First-principles data

bare amorphous InGaZnO4, one impact of a neutral 25 eV Ar atom, incident along the normal, aimed at a point 0.1 Å from the middle of the widest gap between the top atoms, on a line that passes 1.13 Å from O 1.8 Å below the top and 1.83 Å from Zn 2.4 Å below the top, slab at 0 K, depths below the host's highest atom, negative above it by r2SCAN molecular dynamics (remark: one trajectory, not a mean; a learned potential made the glass) → distance of the incident particle from the nearest target atom 393.3 fs into the simulation 3.51 angstrom
AlCl3(ads) → AlCl2(ads) + Cl(ads) over Cp-precovered (3.0 per nm²) Al/Sc-terminated Al3Sc(111), 2.03 nm² surface supercell by harmonic transition-state theory on RPBE//rev-vdW-DF2 (remark: the surface itself rearranges; the saddle has no imaginary mode on a rigid slab; may include a further rebuilding of the surface; may be too fast, as any rise to the separated fragments isn't counted) → base-10 logarithm of the forward reaction rate constant in s⁻¹ at 200 °C 6.3, base-10 logarithm of the forward reaction rate constant in s⁻¹ at 300 °C 7.4, base-10 logarithm of the forward reaction rate constant in s⁻¹ at 400 °C 8.1
post-reaction complex of the ligand exchange ReF6 + TiCl4 → ReClF5 + TiCl3F in the gas phase, spin multiplicity 2 by ωB97X-D3(BJ) → d(Ti–F) for the bond formed by the reaction 1.73 angstrom, Ti-F MBO (bond formed on reaction) 1.04
HfSi(210) surface reaction CH2CH* → C2H2* + H* (Si-terminated slab, cell edges b < c < a) by RPBE//rev-vdW-DF2 (remark: not checked against measurements) → surface reaction energy ΔE, each adsorbate in its own cell 0.44 eV